At the rev-vdW-DF2 level, the reaction hfac* → CF3C(O)CC(CF3)O* + H* on Al-terminated θ-CuAl2(001) (hfac: hexafluoroacetylacetonate) (remark: not checked against measurements; the surface itself rearranges) shows a ΔE of reaction with adsorbates at infinite separation of 0.95 eV. According to rev-vdW-DF2, the reaction AlCpI2* → AlI2* + (Cp)* on Al/Ir-terminated IrAl(110) (remark: this method puts whole depositions too far uphill) has a ΔE of reaction with adsorbates at infinite separation of 0.28 eV. At the HSE06-D3(BJ)//r²SCAN+rVV10 level, the reaction Si-H* + SiMe3(NMe2) → Si-NMe2* + SiHMe3 (SiMe3(NMe2) = (dimethylamino)trimethylsilane) on (101)-oriented α-cristobalite SiO₂ with surface Si–H species at an areal density of 4.9 nm⁻² (in-plane cell area 1.63 nm²) (remark: not checked against measurements) shows a final-state energy with products adsorbed, relative to reactants at infinite separation of -0.77 eV, an E(separated products) − E(separated reactants) of -0.35 eV and a product desorption energy of 0.42 eV. According to RPBE//rev-vdW-DF2, the reaction MoCl5* + Zn* → MoCl4* + ZnCl* on Mo(110) (remark: this method puts whole depositions too far uphill) has a ΔE of reaction with adsorbates at infinite separation of -0.82 eV. According to r²SCAN+rVV10, the etch step *RuO3 + *O → RuO4(g) (the Ru is an adatom, and takes O from the terrace) on (0001) surface of ruthenium carrying 1.0 O per nm² on the terrace (1.01 nm² slab cell) (remark: not checked against measurements) has a reaction energy to the separated products of 6.23 eV, an energy of reaction to the adsorbed products, desorption energy not included of 0.88 eV and a desorption energy (E_des) of the gas-phase product of 5.35 eV. According to optB88-vdW//r²SCAN+rVV10, the reaction O-H* + Hf(OtBu)4 → O-Hf(OtBu)3* + tBuOH (Hf(OtBu)4 = tetrakis(tert-butoxo)hafnium) on Cu₂O(100) with 5.6 bridging OH per 100 Å² (model for the native oxide on copper) (in-plane cell area 1.43 nm²) (remark: not checked against measurements) has a final-state energy with products adsorbed, relative to reactants at infinite separation of -1.92 eV, an E(separated products) − E(separated reactants) of -1.07 eV, an overall energy change from isolated reactants to isolated products (with annealing of the surface) of -1.28 eV and a product desorption energy of 0.85 eV. At the r²SCAN+rVV10//rev-vdW-DF2 level, the reaction Ti(N(CH3)2)2Cl2* → Ti(N(CH3)2)Cl2* + N(CH3)2* on Si-terminated C54-TiSi2(111) (remark: this method puts whole depositions too far uphill) shows a ΔE of reaction with adsorbates at infinite separation of -0.02 eV. At the r²SCAN on r²SCAN+rVV10 geometries level, the reaction Ta-N + HF → Ta-F + H-N of one molecule with one Ta-N bond in non-crystalline Ta₃N₅ (typical-bond average, N = 3) (remark: the same calculation in r2SCAN+rVV10 missed its lab check on reaction energies; a learned potential made the glass; the search is unsure in glasses with a metal; many such bonds gave no path; at some sites the attacked bond doesn't fully break; at some sites the search may have missed a lower form) shows a net reaction energy E_rxn (reference: molecule in vacuum and empty glass matrix, negative values favorable) of 0.05 eV. According to r²SCAN+rVV10//rev-vdW-DF2, the reaction SiH4* → SiH3* + H* on Ni/Si-terminated NiSi(111) precovered with 1.3 (Cp) per nm² (slab cell with a surface area of 1.54 nm²) (remark: not checked against measurements; an adsorbed state may be short-lived) has a ΔE of reaction with adsorbates at infinite separation of -1.48 eV. At the optB88-vdW//r²SCAN+rVV10 level, the reaction RuO3(OH)* + H2 → RuHO2(OH)2* on amorphous HfO2 with 6.7 OH per nm², carrying the product of O-H* + RuO4 → O-RuO3(OH)* (in-plane cell area 1.19 nm²) (remark: not checked against measurements; one patch of a glass that a learned potential made; other bonds change too) shows a final-state energy with products adsorbed, relative to reactants at infinite separation of -0.16 eV. According to rev-vdW-DF2, SiCl₂(CH₃)₂* → SiCl(CH₃)₂* + Cl* on W(110) (remark: not checked against measurements) has a ΔE of reaction with adsorbates at infinite separation of -1.90 eV. According to optB88-vdW//rev-vdW-DF2, the cleavage of adsorbed C₂H₄ into 2 surface-bound CH₂ fragments on the silicon-terminated (011) surface of IrSi (unit cell with b < a < c) (remark: not checked against measurements) has a ΔE of reaction with adsorbates at infinite separation of 0.39 eV. According to r²SCAN+rVV10//rev-vdW-DF2, the dissociation of Mo(NH₃)(CO)* into Mo(CO)* and NH₃* on Mo/N-terminated β-Mo₂N(001) (remark: this method puts whole depositions too far uphill; the program warned about an electronic state) has a ΔE of reaction with adsorbates at infinite separation of 0.22 eV. At the rev-vdW-DF2 on r²SCAN+rVV10 geometries level, the reaction Zr-O + H2 → Zr-H + H-O of one molecule with one Zr-O bond in non-crystalline ZrO₂ (single typical site: bond length 2.12 Å, Zr under attack with 7 O neighbors, departing O with 3 Zr neighbors and angles to the bond of 107° and 108°) (remark: the same calculation in r2SCAN+rVV10 missed its lab check on reaction energies; a learned potential made the glass; other bonds change too; the search is unsure in glasses with a metal; the attacked bond doesn't fully break) shows a net reaction energy E_rxn (reference: molecule in vacuum and empty glass matrix, negative values favorable) of 1.58 eV. At the RPBE//r²SCAN+rVV10 level, the etch step (*Si)2(*SiF)SiF + F2(g) → (*Si)(*SiF)SiF2 + *SiF (F2 breaking the Si-Si back bond) on Si(100) 2×1 with both atoms of every dimer bearing one F (1.18 nm² slab cell) (remark: not checked against measurements) shows an energy change from the separated reactants to the product of -6.09 eV. At the RPBE//r²SCAN+rVV10 level, the reaction O-H* + WF6 → O-WF5* + HF (first ligand exchange) on hydroxylated ZnO (wurtzite) (0001), 5.6 bridging OH/nm^2 (in-plane supercell area 1.08 nm²) (remark: not checked against measurements; the polar slab has an unscreened field) shows an E(separated products) − E(separated reactants) of -0.56 eV, a reaction energy at the most stable site found, from separated reactants to separated products of -0.88 eV, a pre-desorption reaction energy, from separated reactants to adsorbed products of -0.81 eV and an E_des of the gaseous product of 0.25 eV.